First-principles data

Within AM05, TiNb2Mn3 (P4/mmm, tetragonal) (+0.5% uniaxial strain along [100]) is found to have a density of states within about 0.2 eV of the Fermi level of 0.696 states/eV per atom, a spin polarisation near the Fermi level of -19.88 % and a largest spin moment on one atom of 0.252 μB.

Mn4Zn3GaGe4 (Amm2, orthorhombic) was studied in HSE06 (remark: doubtful), where its volume equals 17 Å³ per atom.